DFT results

| Formula | Case | Method | Remark | Result |
|---|---|---|---|---|
| elementary step CHCNCH* → CHNCC* + H* at the Al/Co-terminated (110) surface of CoAl | - | r2SCAN+rVV10//rev-vdW-DF2 | not checked against measurements; the slab's lower magnetic state isn't used | reaction energy (each species adsorbed separately) 0.29 eV |
| gas-phase reaction Ge2H6 + H2O → GeH3(OH) + GeH4 | - | PBE0-D3(BJ) | not checked against measurements; the barrier from the reactants' complex may be much higher | activation enthalpy at 298 K (one step, from separated reactants) 181.1 kJ/mol; activation entropy at 298 K and 1 bar (one step, from separated reactants) -125 J/(mol K) |
| amorphous SiO2 with 4.1 OH per nm² | Mo(CO)6 adsorbed on a full inhibitor layer of (dimethylamino)trimethylsilane (bound by SiMe3(NMe2) + H* → SiC3H9* + C2H7N; 2.8 per nm²), 1.45 nm² cell | r2SCAN+rVV10 | one patch of a glass that a learned potential made; the slab has a lower form | shortest distance from the molecule's O to an inhibitor's H 2.59 Å; height of the precursor's Mo above the undisturbed layer's top heavy atom 1.8 Å; net Bader charge of the adsorbed molecule -0.03 e |
| isolated slab of 6 cation layers cleaved from bulk rutile TiO2 (P42/mnm) along the (100) plane | 2 added O per 54 Å² on each face, bound as peroxide, 2×2 supercell | r2SCAN+rVV10 | not checked against measurements | mean cation Bader charge in cation layer 1 (counted from the surface, mean of both faces) 2.28 e; mean cation Bader charge in cation layer 2 (counted from the surface, mean of both faces) 2.36 e; mean cation Bader charge in cation layer 3 (counted from the surface, mean of both faces) 2.36 e |